When zinc-blende SiC (3C, F-43m) with 3.12% Sb substitution on the C sublattice (1.5×10²¹ dopants/cm³) (periodic neutral impurities, r2SCAN lattice of the undoped host, spin-orbit coupling neglected) is calculated with DFT-r2SCAN (remark: the same calculation in HSE06 missed its lab check), the optical effective mass of the electrons is 0.368 m_e and the unscreened plasma energy is 2.38 eV.
When Si (Fd-3m) doped with 1.85 at.% substitutional As (9.2×10²⁰ cm⁻³) (periodic neutral impurities, r2SCAN lattice of the undoped host, spin-orbit coupling neglected) is calculated with DFT-r2SCAN (remark: the same calculation in HSE06 missed its lab check), the optical effective mass of the electrons is 0.371 m_e and the unscreened plasma energy is 1.85 eV.
We ran LAK on r²SCAN geometries on GaAs (F-43m) at a substitutional Sn doping level of 3.4×10²⁰ cm⁻³ (Ga-site dopant fraction x = 1.56%) (periodic neutral impurities, r2SCAN lattice of the undoped host, spin-orbit coupling neglected) (remark: the same calculation in HSE06 missed its lab check; the sampled k-points may miss some valleys) and found that its optical effective mass of the electrons is 0.194 m_e and its unscreened plasma energy is 1.56 eV.
When Sb-substituted ZnO (P63mc, Zn-site dopant fraction 6.25%, dopant concentration 2.6×10²¹ cm⁻³) (periodic array of neutral dopants, at the undoped r2SCAN lattice, site symmetry 1, no spin-orbit coupling) is calculated with LAK on r²SCAN geometries (remark: the same calculation in HSE06 missed its lab check; another form is close in energy, and other methods may prefer it; the mass is rough, as the band is strongly mixed), the optical effective mass of the electrons is 0.741 m_e and the unscreened plasma energy is 2.22 eV.
When InAs (F-43m) at a substitutional Si doping level of 6.6×10²⁰ cm⁻³ (In-site dopant fraction x = 3.7%) (neutral dopants in a periodic supercell, lattice constants fixed at the undoped r2SCAN+rVV10 values, without SOC) is calculated with DFT-r2SCAN (remark: the same calculation in HSE06 missed its lab check; the band is ill-defined at some k-points; the sampled k-points may miss some valleys), the optical effective mass of the electrons is 0.260 m_e and the unscreened plasma energy is 1.87 eV.
When SiGe (F-43m) at a substitutional Bi doping level of 8.7×10²⁰ cm⁻³ (Si-site dopant fraction x = 3.7%) (ordered alloy supercell, periodic charge-neutral doping, pristine r2SCAN lattice constants, SOC not included) is calculated with HSE06 on r²SCAN geometries (remark: this method missed its lab check), the optical effective mass of the electrons is 0.375 m_e and the unscreened plasma energy is 1.79 eV.
When Mo-doped ZnO (P63mc, 2.08% of Zn sites substituted, 8.8×10²⁰ cm⁻³) (periodic neutral impurities, r2SCAN lattice of the undoped host, spin-orbit coupling neglected) is calculated with DFT-r2SCAN (remark: the same calculation in HSE06 missed its lab check), the optical effective mass of the electrons is 0.543 m_e and the unscreened plasma energy is 2.12 eV.
We ran LAK on r²SCAN geometries on Si (Fd-3m) with Bi on 1.56% of the Si sites (7.7×10²⁰ cm⁻³) (periodic array of neutral dopants, at the undoped r2SCAN lattice, no spin-orbit coupling) (remark: the same calculation in HSE06 missed its lab check; the mass is rough, as the band is strongly mixed) and found that its optical effective mass of the electrons is 0.382 m_e and its unscreened plasma energy is 1.67 eV.
We ran TASK on r²SCAN geometries on SiGe (F-43m) at a substitutional P doping level of 8.7×10²⁰ cm⁻³ (Si-site dopant fraction x = 3.7%) (ordered alloy supercell, periodic charge-neutral doping, pristine r2SCAN lattice constants, SOC not included) (remark: the same calculation in HSE06 missed its lab check) and found that its optical effective mass of the electrons is 0.379 m_e and its unscreened plasma energy is 1.78 eV.
We ran r²SCAN on r²SCAN+rVV10 geometries on WS2 (2H polytype, P63/mmc) containing 7.7×10²⁰ Cl atoms per cm³ on 2.08% of its S lattice sites (layered bulk, neutral dopants in a periodic supercell, undoped r2SCAN+rVV10 lattice parameters, without SOC) (remark: the same calculation in HSE06 missed its lab check; the band is ill-defined at some k-points; the sampled k-points may miss some valleys) and found that its optical effective mass of the electrons is 0.636 m_e and its unscreened plasma energy is 1.29 eV.
When SiGe (F-43m) at a substitutional Bi doping level of 2.2×10²⁰ cm⁻³ (Si-site dopant fraction x = 0.926%) (ordered alloy supercell, periodic charge-neutral doping, pristine r2SCAN lattice constants, SOC not included) is calculated with LAK on r²SCAN geometries (remark: the same calculation in HSE06 missed its lab check), the optical effective mass of the electrons is 0.321 m_e and the unscreened plasma energy is 0.966 eV.
We ran DFT-r2SCAN on 4H-SiC (P63mc) with P on 2.78% of the Si sites (1.3×10²¹ cm⁻³) (periodic array of neutral dopants, site beside 4 C (quasi-cubic), at the undoped r2SCAN lattice, site symmetry 3m, no spin-orbit coupling) (remark: the same calculation in HSE06 missed its lab check; another form is close in energy, and other methods may prefer it) and found that its optical effective mass of the electrons is 0.452 m_e and its unscreened plasma energy is 2.03 eV.
We ran TASK on r²SCAN geometries on Si-substituted ZnO (P63mc, Zn-site dopant fraction 6.25%, dopant concentration 2.6×10²¹ cm⁻³) (periodic neutral impurities, r2SCAN lattice of the undoped host, spin-orbit coupling neglected) (remark: the same calculation in HSE06 missed its lab check) and found that its optical effective mass of the electrons is 0.698 m_e and its unscreened plasma energy is 3.23 eV.
When SiGe:Bi (F-43m, [Bi] = 1.5×10²¹ cm⁻³, 6.25% of the Ge sublattice) (ordered alloy supercell, periodic charge-neutral doping, pristine r2SCAN lattice constants, SOC not included) is calculated with TASK on r²SCAN geometries (remark: the same calculation in HSE06 missed its lab check; the sampled k-points may miss some valleys), the optical effective mass of the electrons is 0.372 m_e and the unscreened plasma energy is 2.33 eV.
When 3C-SiC (F-43m) with Sb on 6.25% of the C sites (3.0×10²¹ cm⁻³) (periodic array of neutral dopants, at the undoped r2SCAN lattice, no spin-orbit coupling) is calculated with LAK on r²SCAN geometries (remark: the same calculation in HSE06 missed its lab check; the mass is rough, as the band is strongly mixed), the optical effective mass of the electrons is 0.398 m_e and the unscreened plasma energy is 3.24 eV.
When InP (F-43m) at a substitutional S doping level of 6.1×10²⁰ cm⁻³ (P-site dopant fraction x = 3.12%) (neutral dopants in a periodic supercell, lattice constants fixed at the undoped r2SCAN+rVV10 values, without SOC) is calculated with TASK on r²SCAN geometries (remark: the same calculation in HSE06 missed its lab check; the sampled k-points may miss some valleys), the optical effective mass of the electrons is 0.275 m_e and the unscreened plasma energy is 1.75 eV.
When tin-doped R3m InGaZnO4 with a dopant concentration of 3.1×10²¹ cm⁻³ (25% of the gallium sites) (Ga and Zn ordered into separate layers, periodic impurities in the neutral charge state, lattice vectors from r2SCAN before doping, SOC off) is calculated with LAK on r²SCAN geometries (remark: the same calculation in HSE06 missed its lab check), the optical effective mass of the electrons is 0.676 m_e and the unscreened plasma energy is 2.50 eV.
We ran LAK on r²SCAN geometries on 3C-SiC (F-43m) with Te on 3.7% of the Si sites (1.8×10²¹ cm⁻³) (periodic array of neutral dopants, at the undoped r2SCAN lattice, site symmetry -43m, no spin-orbit coupling) (remark: the same calculation in HSE06 missed its lab check; another form is close in energy, and other methods may prefer it) and found that its optical effective mass of the electrons is 0.462 m_e and its unscreened plasma energy is 3.27 eV.
When hafnium-doped R3m InGaZnO4 with a dopant concentration of 3.1×10²¹ cm⁻³ (25% of the gallium sites) (Ga and Zn ordered into separate layers, periodic impurities in the neutral charge state, lattice vectors from r2SCAN before doping, SOC off) is calculated with DFT-r2SCAN (remark: the same calculation in HSE06 missed its lab check), the optical effective mass of the electrons is 0.642 m_e and the unscreened plasma energy is 2.57 eV.
We ran TASK on r²SCAN geometries on InP (F-43m) at a substitutional Si doping level of 6.1×10²⁰ cm⁻³ (In-site dopant fraction x = 3.12%) (neutral dopants in a periodic supercell, lattice constants fixed at the undoped r2SCAN+rVV10 values, without SOC) (remark: the same calculation in HSE06 missed its lab check; the band is ill-defined at some k-points; the sampled k-points may miss some valleys) and found that its optical effective mass of the electrons is 0.311 m_e and its unscreened plasma energy is 1.65 eV.
We ran TASK on r²SCAN geometries on the 3C polytype of SiC (F-43m) in which arsenic substitutes for 1.56% of the carbon atoms (7.6×10²⁰ dopants per cm³) (periodic neutral impurities, r2SCAN lattice of the undoped host, spin-orbit coupling neglected) (remark: the same calculation in HSE06 missed its lab check) and found that its optical effective mass of the electrons is 0.319 m_e and its unscreened plasma energy is 1.81 eV.
When Ge-substituted GaN (P63mc, Ga-site dopant fraction 6.25%, dopant concentration 2.7×10²¹ cm⁻³) (periodic neutral impurities, r2SCAN lattice of the undoped host, spin-orbit coupling neglected) is calculated with DFT-r2SCAN (remark: the same calculation in HSE06 missed its lab check), the optical effective mass of the electrons is 0.636 m_e and the unscreened plasma energy is 2.44 eV.
When GaN (P63mc) with Sn on 6.25% of the Ga sites (2.7×10²¹ cm⁻³) (periodic array of neutral dopants, at the undoped r2SCAN lattice, no spin-orbit coupling) is calculated with TASK on r²SCAN geometries (remark: the same calculation in HSE06 missed its lab check; the mass is rough, as the band is strongly mixed), the optical effective mass of the electrons is 0.713 m_e and the unscreened plasma energy is 2.30 eV.
When heavily Sb-doped 4H-SiC (P6_3mc) with 2.78% substitution on the C sublattice (1.3×10²¹ cm⁻³) (periodically repeated neutral dopants, h site coordinated by 4 Si, r2SCAN lattice constants of the pristine host, site symmetry 3m, no SOC) is calculated with HSE06 on r²SCAN geometries (remark: this method missed its lab check; another form is close in energy, and other methods may prefer it), the optical effective mass of the electrons is 0.436 m_e and the unscreened plasma energy is 2.06 eV.
When niobium-doped R3m InGaZnO4 with a dopant concentration of 3.1×10²¹ cm⁻³ (25% of the zinc sites) (Ga and Zn ordered into separate layers, periodic impurities in the neutral charge state, lattice vectors from r2SCAN before doping, SOC off) is calculated with HSE06 on r²SCAN geometries (remark: this method missed its lab check), the optical effective mass of the electrons is 0.613 m_e and the unscreened plasma energy is 2.63 eV.
We ran TASK on r²SCAN geometries on lanthanum-doped R3m InGaZnO4 with a dopant concentration of 3.1×10²¹ cm⁻³ (25% of the zinc sites) (Ga and Zn ordered into separate layers, periodic impurities in the neutral charge state, lattice vectors from r2SCAN before doping, SOC off) (remark: the same calculation in HSE06 missed its lab check) and found that its optical effective mass of the electrons is 0.668 m_e and its unscreened plasma energy is 2.52 eV.
When Te-substituted GaN (P63mc, N-site dopant fraction 2.78%, dopant concentration 1.2×10²¹ cm⁻³) (periodic neutral impurities, r2SCAN lattice of the undoped host, spin-orbit coupling neglected) is calculated with DFT-r2SCAN (remark: the same calculation in HSE06 missed its lab check), the optical effective mass of the electrons is 0.477 m_e and the unscreened plasma energy is 1.88 eV.
We ran HSE06 on r²SCAN geometries on β-Ga2O3:Ge (C2/m) with [Ge] = 3.2×10²¹ cm⁻³ (8.33% of the Ga sites) (neutral dopant in a periodic supercell, site coordinated by 4 O, undoped r2SCAN lattice parameters, Cs site symmetry, without SOC) (remark: this method missed its lab check; another form is close in energy, and other methods may prefer it) and found that its optical effective mass of the electrons is 0.514 m_e and its unscreened plasma energy is 2.92 eV.
We ran TASK on r²SCAN geometries on niobium-doped R3m InGaZnO4 with a dopant concentration of 1.4×10²¹ cm⁻³ (11.1% of the zinc sites) (Ga and Zn ordered into separate layers, periodic impurities in the neutral charge state, lattice vectors from r2SCAN before doping, SOC off) (remark: the same calculation in HSE06 missed its lab check) and found that its optical effective mass of the electrons is 0.487 m_e and its unscreened plasma energy is 1.96 eV.
We ran TASK on r²SCAN geometries on P63mc 4H-SiC with 1.56% substitution of C by N (7.6×10²⁰ cm⁻³) (neutral impurity under periodic boundary conditions, cubic-like (k) site surrounded by 4 Si, site-symmetry group 3m, cell held at the undoped r2SCAN lattice, without spin-orbit coupling) (remark: the same calculation in HSE06 missed its lab check; another form is close in energy, and other methods may prefer it) and found that its optical effective mass of the electrons is 0.404 m_e and its unscreened plasma energy is 1.61 eV.
When Sb-doped SnO2 (P42/mnm, 4.17% of Sn sites substituted, 1.1×10²¹ cm⁻³) (periodic neutral impurities, r2SCAN lattice of the undoped host, spin-orbit coupling neglected) is calculated with DFT-r2SCAN (remark: the same calculation in HSE06 missed its lab check), the optical effective mass of the electrons is 0.402 m_e and the unscreened plasma energy is 1.99 eV.
When Si3Ge:Bi (P-4m2, 12.5% of Ge sites, [Bi] = 1.5×10²¹ cm⁻³) (ordered alloy supercell, periodic charge-neutral doping, pristine r2SCAN lattice constants, SOC not included) is calculated with HSE06 on r²SCAN geometries (remark: this method missed its lab check; the sampled k-points may miss some valleys), the optical effective mass of the electrons is 0.420 m_e and the unscreened plasma energy is 2.22 eV.